DFT results

r2SCAN meta-GGA run on Ba3SrHf4O12 in Im-3m finished: cell volume per atom = 14.4 Å³ per atom
r2SCAN+rVV10 run on Bi2Cr3O12 in C2/c, #15 finished: density ρ = 5.67 g/cc, cohesive energy = 4.67 eV per atom
GW (G0W0 from r2SCAN) run on Zn15Ti16RuO48 in R3, #146, start: r²SCAN finished: calculated VBM–CBM gap = 2.39 eV
r2SCAN meta-GGA run on RbNi14Cu7Zn5Te2 in P4mm finished: rigidity modulus = 40 GPa, tensile modulus = 104 GPa
r2SCAN meta-GGA run on Zr5Pd5Cu2Au8 in P2/c, (010) surface (remark: on (010), next to Cu and Zr) finished: kinetic barrier to dissociation of surface-bound H2 with the r2SCAN meta-GGA = 0.26 eV, transition-state (TS) energy for H2 splitting at the r2SCAN level = -0.11 eV
r2SCAN meta-GGA run on indium(III) nitride in Pnnm, #58 finished: net magnetization = 0.00 Bohr magnetons per atom
DFT (PBEsol) run on HfVSi in Pnma, #62 finished: net magnetization = 0.00 Bohr magnetons per atom
r2SCAN meta-GGA run on BaPdIn2 in Cmcm, #63 finished: density ρ = 7.19 g/cc, signed distance to the hull of all other phases (positive above) = -13 meV/atom, cohesive energy = 3.42 eV per atom, density of states at the Fermi energy = 0.43 per eV per atom
r2SCAN meta-GGA run on AgCr2F7 in P-1, #2 finished: K_0 = 69 GPa
r2SCAN meta-GGA run on AlVO(PO4) in C2/c, #15, (100) surface plane (remark: may be polar) finished: surface energy = 1.39 J/m2
r2SCAN meta-GGA run on BaIrO2 in Cmcm, (110) surface finished: work function = 1.95 eV
r2SCAN+U+rVV10 run on Cu2Ti5O12 in P21/c, (10-1) surface (remark: perhaps lowered by a distortion) finished: surface energy = 1.43 J/m2
r2SCAN meta-GGA run on TiVGaGeC in Pnma finished: K_0 = 152 GPa
r2SCAN meta-GGA run on Pb5ThHf4O15 in R3c finished: net magnetization = 0.00 Bohr magnetons per atom
r2SCAN+U+rVV10 run on Mn3H4As2O8 in P-3, #147 (remark: the magnetic order is undecided) finished: largest site-resolved magnetic moment = 4.30 μ_B, μ_0M = 0.29 T, FM stabilisation energy against the most favourable competing order = -7 meV per magnetic atom
r2SCAN meta-GGA run on europium orthoborate in R-3c, #167 finished: net magnetization = 1.20 Bohr magnetons per atom